First-principles data

dissociation of adsorbed Si2H6 into 2 adsorbed SiH3 on Mo(110) with 2.9 preadsorbed (CH3)3CN per nm², 1.75 nm² cell; harmonic transition-state theory on optB88-vdW//rev-vdW-DF2 (remark: the same calculation in rev-vdW-DF2 missed its lab check on clean surfaces' barriers; the path may rise further; any barrier to entering the layer is left out; only an estimate, as no saddle converged); log10 of the reaction probability per collision from the gas (300 °C, if the layer doesn't block it): -3.0